formula & space group & system & functional & remark & surface energy [J/m²] \\
\hline
(21-34) Sc$_3$GaO$_6$ surface & R-3 & - & r2SCAN & - & 1.44 \\
Mg3Ni & P42/mnm & (210) surface, no spin & r2SCAN & - & 1.06 \\
(12-1) AgCuGa$_2$Te$_2$Se$_2$ surface & C2 & - & r2SCAN+rVV10 & - & 0.47 \\
(130) Ti$_3$AlO surface & Cmcm & - & r2SCAN & - & 1.81 \\
(121) MnAl$_4$ surface & I4/m & - & r2SCAN & - & 0.96 \\
(110) Fe$_2$Pt surface & I4/mmm & - & r2SCAN & - & 2.00 \\
(102) BeAl$_2$SiN$_4$ surface & I-4 & - & r2SCAN & - & 2.59 \\
diphosphorus tetrachloride (P$_2$Cl$_4$) & P-1 & (1-10) surface plane & r2SCAN+rVV10 & - & 0.11 \\
NiAu7 & Fm-3m & (110) surface, no spin & r2SCAN & - & 1.09 \\
(20-1) CuAlTeS surface & Cc & - & r2SCAN & - & 0.46 \\
(011) Co$_2$Al$_9$ surface & P2$_1$/c & treated as non-magnetic & r2SCAN & - & 1.52 \\
Ca2MnF6 & P-3m1 & (01-12) surface & r2SCAN+U & - & 0.55 \\
(221) TaZn$_3$ surface & Pm-3m & - & r2SCAN & - & 2.29 \\
(001) TiCu$_3$ surface & Pmmn & - & r2SCAN & - & 1.93 \\
GeTe & Pnma & (100) surface & r2SCAN+rVV10 & - & 0.23 \\
Ni2RhP & Cmcm & (113) surface, no spin & r2SCAN & - & 1.87 \\
Nb3Se4 & P63/m & (21-30) surface & r2SCAN & - & 0.75 \\
strontium tetraborate (SrB$_4$O$_7$) & Pmn2$_1$ & (110) surface plane & r2SCAN & - & 1.09 \\
KIO4 & I41/a & (112) surface & r2SCAN & - & 0.23 \\
PZT 50/50 (Pb$_2$ZrTiO$_6$) & I4mm & (211) surface plane & r2SCAN & perhaps lowered by a distortion & 0.96 \\
(11-23) Cu$_3$ScSe$_3$ surface & R-3 & - & r2SCAN & - & 0.32 \\
(601) Cu$_6$Al$_5$ surface & Cm & - & r2SCAN & - & 0.93 \\
silicon dicarbodiimide (Si(CN$_2$)$_2$) & Pn-3m & (100) surface plane & r2SCAN & - & 1.13 \\
(10-13) CS$_2$O$_3$F$_2$ surface & P3$_1$21 & - & r2SCAN+D4 & - & 0.13 \\